## YZn$_3$ [Cmcm]
r²SCAN results
resistivity times mean free path along worst axis: 19.7 ×10⁻¹⁶ Ω m²

## Sc6GaAl [P4/mmm]
r²SCAN results
states at the Fermi level: 0.71 per eV per atom